* In2AsN (P4/mmm): HISS calculated bandgap 0.00 eV
* Ca2Rh3As (R-3m), under biaxial strain of -1% in the (0001) plane: HSE12s calculated bandgap 0.00 eV
* WGe2 (P6222): GGA-PBEsol calculated bandgap 0.00 eV
* K5H3F2 (C2/m): r²SCAN calculated bandgap 4.34 eV